DFT results

r2SCAN-D4//PBE0-D3(BJ) run on gas-phase reaction Mo(acac)3 + NH3 → Mo(NH2)(acac)2 + Hacac, acac: acetylacetonato (remark: not checked against measurements) finished: ΔH_rxn at 298 K = 162.4 kJ mol⁻¹
PBE0-D3(BJ)//ωB97X-D3(BJ) run on BCl₃ + Zn(C₂H₅)₂ → BCl₂CH₂CH₃ + Zn(C₂H₅)Cl (gas-phase ligand exchange) (remark: not checked against measurements) finished: ΔrH(298 K) = -113.1 kJ mol⁻¹
r2SCAN-D4//PBE0-D3(BJ) run on gas-phase reaction SiH3CH3 → CH4 + SiH2 (remark: not checked against measurements) finished: ΔrH(298 K) = 239.8 kJ mol⁻¹
CCSD(T)//PBE0-D3(BJ) run on gas-phase reaction Rh(thd)(CO)2 + NH3 → Rh(NH2)(CO)2 + Hthd, thd: 2,2,6,6-tetramethyl-3,5-heptanedionato (remark: not checked against measurements) finished: ΔH_rxn at 298 K = 160.5 kJ mol⁻¹
ωB97M(2)//PBE0-D3(BJ) run on the gas-phase reaction Si(NMe2)4 + H2S → Si(NMe2)3(SH) + HNMe2 (remark: not checked against measurements) finished: ΔH_rxn at 298 K = 4.8 kJ mol⁻¹
r2SCAN-D4//ωB97X-D3(BJ) run on the gas-phase silylation Ir(acac)(CO)2 + SiH2Cl2 → Ir(SiHCl2)(CO)2 + Hacac, Hacac: acetylacetone (enol), acac: acetylacetonate (remark: not checked against measurements) finished: ΔrH(298 K) = 114.7 kJ mol⁻¹
ωB97M(2)//PBE0-D3(BJ) run on gas-phase reaction WO2Br2 → WOBr2 + O (remark: not checked against measurements; a ground state's spin is unsure) finished: ΔrH(298 K) = 689.6 kJ mol⁻¹
r2SCAN-D4//PBE0-D3(BJ) run on gas-phase reaction Sc(acac)3 → Sc(CH3C(O)CHC(CH2)O)(acac) + Hacac, Hacac: acetylacetone (enol), acac: acetylacetonate (remark: not checked against measurements) finished: ΔrH(298 K) = 282.0 kJ mol⁻¹